Calculated properties

Within PBE0, a neutral O interstitial in Sc3Al3WO12 [R3] (38-atom cell) is found to have a calculated widest gap near the Fermi level of 2.173 eV, a calculated gap between filled and empty levels of 0.000 eV, a net spin moment of the cell of 2 μB and a largest spin moment on one atom of 0.805 μB.